Cd2AsBr [P3m1], (11-20) surface, 8.9 Å film by DFT-HSE06 => computed E_gap 1.55 eV
W2S3Se [P3m1, no. 156], neutral H interstitial, 24-atom cell, from the pure elements by PBE+D3(BJ) => defect formation enthalpy ΔHf 1.31 eV